Q: What does r²SCAN give for NiInPaS3 (Cmcm)?
A: The Ni 3d orbital occupancy per atom is 8.8, the centre of gravity of the occupied Ni 3d states with respect to the top of the valence band is -1.34 eV, the In 5s orbital occupancy per atom is 1.9, the centre of gravity of the occupied In 5s states with respect to the top of the valence band is -3.46 eV, the In 5p orbital occupancy per atom is 0.9 and the Pa 6d orbital occupancy per atom is 2.9.